compound; symmetry; system; theory; lowest optical phonon frequency at Γ (imaginary shown as negative) [1/cm]
LaLuO3; P3m1; (0001) in-plane biaxial strain of +1.6%, no out-of-plane cell relaxation; GGA-PBEsol; 95.58